formula & case & functional & remark & result \\
\hline
(1̄11)-oriented monoclinic HfO₂ after surface hydroxylation (2.3 × 10¹⁴ terminal and 2.3 × 10¹⁴ bridging OH groups/cm²) & surface O atom (bonded to Hf, and to Hf of the adsorbate; level with the adsorbate-free surface's top heavy atom) beside the adsorbed product of the step O-H* + (O)2Hf(C5H5)(NMe2)* → (O)3Hf(C5H5)* + HNMe2 (earlier: HfCp(NMe2)3 binds at O-H and loses NMe2 as HNMe2, then the grafted group loses NMe2 as HNMe2 to another O-H), coverage 0.76 per nm² & r²SCAN+rVV10 & the product may have lower forms & bonded O–Hf distance 2.04 angstrom; d(O–Hf_ads) 1.89 angstrom \\
silanol-terminated SiO₂ (α-cristobalite, (101) face) with 4.9 single ≡Si–OH sites per nm² & O atom (in C2H8HfInO3; bonded to Hf and In; accepting an H bond from O) of the adsorbed product of the step Hf-O-H* + InMe3 → Hf-O-InMe2* + CH4 (earlier: HfCl4 binds at O-H and loses Cl as HCl, then H2O replaces the grafted group's Cl with OH, releasing HCl (three times)), coverage 0.61 per nm² & r²SCAN+rVV10 & the product may have lower forms & bonded O–Hf distance 1.94 angstrom; bonded O–In distance 2.14 angstrom; H···acceptor distance of the hydrogen bond accepted from O 1.65 angstrom; height z (z = 0 at the top heavy atom of the adsorbate-free surface) 1.3 angstrom \\